First-principles data

PBE0-D3(BJ)//ωB97X-D3(BJ) run on gaseous Ni(OAc), name: (acetato)nickel (remark: not checked against measurements) finished: vertical ionization energy = 8.00 eV, adiabatic ionization energy = 7.82 eV
ωB97M-V//ωB97X-D3(BJ) run on gaseous BCl2(Me-amd), name: dichloro(N,N'-dimethylacetamidinato)borane (remark: not checked against measurements) finished: vertical ionization energy = 8.71 eV, adiabatic ionization energy = 8.33 eV, adiabatic electron affinity = 0.10 eV, anion vertical detachment energy = 1.52 eV
CCSD(T)//ωB97X-D3(BJ) run on gaseous C2H5I, name: iodoethane finished: vertical ionization energy = 9.27 eV, adiabatic ionization energy = 9.19 eV
CCSD(T)//ωB97X-D3(BJ) run on gaseous AlH2(OiPr), name: dihydrido(isopropoxo)aluminium (remark: not checked against measurements) finished: vertical ionization energy = 10.49 eV, adiabatic ionization energy = 9.64 eV, adiabatic electron affinity = 0.15 eV, anion vertical detachment energy = 0.93 eV
B2GP-PLYP-D3(BJ)//ωB97X-D3(BJ) run on gaseous Zn(OAc)2, name: bis(acetato)zinc (remark: not checked against measurements) finished: vertical ionization energy = 10.86 eV, adiabatic ionization energy (the cation is rearranged) = 9.95 eV, adiabatic electron affinity = 0.45 eV, anion vertical detachment energy = 2.07 eV
ωB97M-V//ωB97X-D3(BJ) run on gaseous Rh(NH3), name: amminerhodium (remark: not checked against measurements) finished: vertical ionization energy = 5.99 eV, adiabatic ionization energy = 6.00 eV
CCSD(T)//ωB97X-D3(BJ) run on gaseous NCl, name: nitrogen monochloride (remark: not checked against measurements) finished: vertical ionization energy = 10.95 eV, adiabatic ionization energy = 10.77 eV, vertical electron affinity = 0.46 eV
B2GP-PLYP-D3(BJ)//ωB97X-D3(BJ) run on gaseous ZnCl2(thf), name: dichloro(tetrahydrofuran)zinc (remark: not checked against measurements) finished: vertical ionization energy = 10.52 eV, adiabatic ionization energy = 9.75 eV, adiabatic electron affinity = 0.52 eV, anion vertical detachment energy = 1.95 eV
PBE0-D3(BJ)//ωB97X-D3(BJ) run on gaseous HfCp2H2, name: bis(cyclopentadienyl)dihydridohafnium (remark: not checked against measurements) finished: vertical ionization energy = 8.65 eV, adiabatic ionization energy (the cation is rearranged) = 6.72 eV, adiabatic electron affinity = 0.29 eV, anion vertical detachment energy = 0.40 eV
r2SCAN-D4//ωB97X-D3(BJ) run on gaseous TaFCl, name: chlorofluorotantalum (remark: not checked against measurements; a ground state's spin is unsure) finished: vertical ionization energy = 8.31 eV, adiabatic ionization energy = 7.85 eV, vertical electron affinity = 1.12 eV, adiabatic electron affinity = 1.13 eV, anion vertical detachment energy = 1.19 eV
B2GP-PLYP-D3(BJ)//ωB97X-D3(BJ) run on gaseous Ir(NMe2)3, name: tris(dimethylamido)iridium (remark: not checked against measurements) finished: vertical ionization energy = 6.66 eV, adiabatic ionization energy = 6.65 eV, adiabatic electron affinity = -0.22 eV, anion vertical detachment energy = 0.78 eV
r2SCAN-D4//ωB97X-D3(BJ) run on gaseous ZnI, name: zinc monoiodide (remark: not checked against measurements) finished: vertical ionization energy = 8.55 eV, adiabatic ionization energy = 8.50 eV, adiabatic electron affinity = 2.21 eV
CCSD(T)//ωB97X-D3(BJ) run on gaseous Mo(OH), name: hydroxomolybdenum (remark: not checked against measurements) finished: vertical ionization energy = 7.65 eV, adiabatic ionization energy = 7.58 eV, vertical electron affinity = 0.76 eV, adiabatic electron affinity = 0.80 eV, anion vertical detachment energy = 0.81 eV
B2GP-PLYP-D3(BJ)//ωB97X-D3(BJ) run on gaseous GaH2(OH), name: dihydrido(hydroxo)gallium (remark: not checked against measurements) finished: vertical ionization energy = 11.45 eV, adiabatic ionization energy = 10.50 eV, adiabatic electron affinity = 0.08 eV, anion vertical detachment energy = 0.91 eV
CCSD(T)//ωB97X-D3(BJ) run on gaseous NH2, name: amino radical (remark: not checked against measurements) finished: vertical ionization energy = 12.04 eV, vertical electron affinity = 0.71 eV, adiabatic electron affinity = 0.72 eV, anion vertical detachment energy = 0.71 eV
PBE0-D3(BJ)//ωB97X-D3(BJ) run on gaseous Mo(NtBu)2Me, name: bis(tert-butylimido)(methyl)molybdenum (remark: not checked against measurements) finished: vertical ionization energy = 6.81 eV, adiabatic ionization energy = 6.41 eV, vertical electron affinity = 0.69 eV
r2SCAN-D4//ωB97X-D3(BJ) run on gaseous VI2, name: vanadium diiodide (remark: not checked against measurements) finished: vertical ionization energy = 8.65 eV, adiabatic ionization energy = 8.25 eV, adiabatic electron affinity = 2.01 eV
PBE0-D3(BJ)//ωB97X-D3(BJ) run on gaseous Pt(allyl)2, name: bis(allyl)platinum (remark: not checked against measurements) finished: vertical ionization energy = 7.77 eV, adiabatic ionization energy = 7.42 eV
PBE0-D3(BJ)//ωB97X-D3(BJ) run on gaseous SnH2(SiH3), name: dihydrido(silyl)tin (remark: not checked against measurements) finished: vertical ionization energy = 7.92 eV, adiabatic ionization energy = 7.20 eV, vertical electron affinity = 1.40 eV, adiabatic electron affinity = 2.11 eV, anion vertical detachment energy = 2.63 eV
ωB97M-V//ωB97X-D3(BJ) run on gaseous ScCl3(OMe2), name: trichloro(dimethyl ether)scandium (remark: not checked against measurements) finished: vertical ionization energy = 10.90 eV, adiabatic ionization energy = 9.96 eV, adiabatic electron affinity = 0.69 eV, anion vertical detachment energy = 1.42 eV
B2GP-PLYP-D3(BJ)//ωB97X-D3(BJ) run on gaseous TiH2F2, name: difluorodihydridotitanium (remark: not checked against measurements) finished: vertical ionization energy = 11.97 eV, adiabatic ionization energy (the cation is rearranged) = 8.03 eV, vertical electron affinity = 1.23 eV, adiabatic electron affinity = 1.70 eV, anion vertical detachment energy = 2.04 eV
B2GP-PLYP-D3(BJ)//ωB97X-D3(BJ) run on gaseous HSO2, name: hydridodioxosulfur (remark: not checked against measurements) finished: vertical ionization energy = 10.50 eV, adiabatic ionization energy (the cation is rearranged) = 7.93 eV, vertical electron affinity = 1.91 eV, anion vertical detachment energy = 2.80 eV
ωB97M-V//ωB97X-D3(BJ) run on gaseous BMe2(OiPr), name: isopropoxydimethylborane (remark: not checked against measurements) finished: vertical ionization energy = 10.16 eV, adiabatic ionization energy = 9.36 eV
r2SCAN-D4//ωB97X-D3(BJ) run on gaseous P(NCO)3, name: tris(isocyanato)phosphine (remark: not checked against measurements) finished: vertical ionization energy = 9.39 eV, adiabatic ionization energy = 8.82 eV, adiabatic electron affinity = 0.99 eV, anion vertical detachment energy = 3.31 eV
r2SCAN-D4//ωB97X-D3(BJ) run on gaseous Mo(acac), name: (acetylacetonato)molybdenum (remark: not checked against measurements; a ground state's spin is unsure) finished: vertical ionization energy = 5.81 eV, adiabatic ionization energy = 5.36 eV, vertical electron affinity = 0.58 eV, adiabatic electron affinity = 0.95 eV, anion vertical detachment energy = 0.97 eV
PBE0-D3(BJ)//ωB97X-D3(BJ) run on gaseous InCl(OH)2, name: chlorodihydroxoindium (remark: not checked against measurements) finished: vertical ionization energy = 11.05 eV, adiabatic ionization energy = 10.34 eV, vertical electron affinity = 0.72 eV, adiabatic electron affinity = 1.72 eV, anion vertical detachment energy = 2.87 eV
CCSD(T)//ωB97X-D3(BJ) run on gaseous SnH2Me, name: dihydrido(methyl)tin (remark: not checked against measurements) finished: vertical ionization energy = 7.91 eV, adiabatic ionization energy = 7.13 eV, vertical electron affinity = 1.13 eV, adiabatic electron affinity = 1.74 eV, anion vertical detachment energy = 2.17 eV
ωB97M-V//ωB97X-D3(BJ) run on gaseous SiF3(OSiH3), name: trifluoro(siloxy)silane (remark: not checked against measurements) finished: vertical ionization energy = 12.27 eV, adiabatic ionization energy = 11.21 eV
PBE0-D3(BJ)//ωB97X-D3(BJ) run on gaseous SbCl2(SMe), name: dichloro(methanethiolato)antimony (remark: not checked against measurements) finished: vertical ionization energy = 9.33 eV, adiabatic ionization energy = 8.88 eV, vertical electron affinity = 0.45 eV, adiabatic electron affinity = 1.71 eV, anion vertical detachment energy = 2.97 eV
PBE0-D3(BJ)//ωB97X-D3(BJ) run on gaseous MnCp, name: (cyclopentadienyl)manganese finished: vertical ionization energy = 6.90 eV, adiabatic ionization energy = 6.72 eV
r2SCAN-D4//ωB97X-D3(BJ) run on gaseous SnH3(OMe), name: trihydrido(methoxo)tin (remark: not checked against measurements) finished: vertical ionization energy = 9.53 eV, adiabatic ionization energy = 8.97 eV
r2SCAN-D4//ωB97X-D3(BJ) run on gaseous Al(iPr)3, name: triisopropylaluminium (remark: this method's mean absolute error is over its lab check's limit) finished: vertical ionization energy = 7.90 eV